- porous OSG low-k dielectric (SiCOH) with Si:CH3 = 3:2 (represented by Si27C18O45H54), reaction Si-O + HBr → Si-Br + H-O of one molecule with one Si-O bond, mean of representative bonds, n = 3: r2SCAN on r2SCAN+rVV10 geometries (remark: barely checked against measurements; the glass is a bond-switching model; probably about 0.2 eV too low, to judge by coupled cluster on molecules) ΔE‡ (relative to the separated gas molecule and glass) 1.40 eV, ΔE‡ relative to the molecule's lowest minimum beside the bond 1.58 eV